Task: estimate the PBEsol result for the (112̄0) facet of alumina (Al₂O₃) (space group R3m) (7.6 Å film).
Answer: ionization energy 6.7 eV

Task: estimate the LDA result for an atomically thin sheet of Mo₂W₂S₅Se₃ (remark: doubtful).
Answer: ionization energy 5.6 eV

Experimentally, AlN (P63mc) has an ionisation energy of 9.5 eV (air-exposed epitaxial film, unchanged after sputter and anneal, synchrotron ARUPS).
Q: What does HSE06@PBE give for the (112̄0) facet of 2H-aluminum nitride (6.2 Å film)?
A: The ionization energy is 6.8 eV.

Q: What does SCAN give for the (010) facet of AlGa₃As₄ (space group Cm) (8.1 Å film)?
A: The ionization energy is 5.5 eV.

As measured, ZnO (P63mc) has an ionisation energy of 7.82 eV (photoemission threshold).
Q: What does PBEsol give for the (110) facet of B3 zinc oxide (6.4 Å film)?
A: The ionization energy is 6.0 eV.

Task: estimate the PBEsol result for the (100) facet of hafnium silicate (HfSiO₄) (space group P4̄2₁m) (6.7 Å film).
Answer: ionization energy 7.9 eV

Q: What does PBEsol give for the (010) facet of Al₂B₂As₃Sb (space group Cm) (3.7 Å film)?
A: The ionization energy is 5.3 eV.

Task: estimate the LDA result for the (112̄0) facet of ferroelectric lithium tantalate (7.7 Å film).
Answer: ionization energy 7.3 eV

In the lab, the (110) surface of GaAs (F-43m) shows an ionisation energy of 5.4 eV (single crystal, (110) face, cleaved surface, photoelectric yield spectra).
Q: What does HSE06 give for the (110) facet of cubic gallium arsenide (10.1 Å film)?
A: The ionization energy is 5.3 eV.

Task: estimate the PBE+D3(BJ) result for the (100) facet of ZnMgO₂ (space group Pmn2₁) (5.0 Å film).
Answer: ionization energy 5.5 eV

Q: What does LDA give for the (100) facet of Zn₅Se₄Te (space group I4̄m2) (6.2 Å film)?
A: The ionization energy is 5.5 eV.

Q: What does PBEsol give for a sheet of BiSb3Se4Te2?
A: The ionization energy is 5.5 eV.

Task: estimate the PBEsol result for the (010) facet of Ga₃AsSb₂ (space group Imm2) (19.0 Å film).
Answer: ionization energy 4.5 eV

Q: What does PBE0@PBE give for the (0001) surface of beta-Si3N4 (space group P63/m) (7.3 Å film)?
A: The ionization energy is 7.1 eV.

Task: estimate the rev-vdW-DF2 result for an atomically thin sheet of GeSb₂Se₂Te₂ (space group R3m) (2 layers) (remark: doubtful).
Answer: ionization energy 5.8 eV

Q: What does HSE06 give for the (101̄0) facet of 2H-silicon carbide (16.0 Å film, hydrogen-capped)?
A: The ionization energy is 5.5 eV.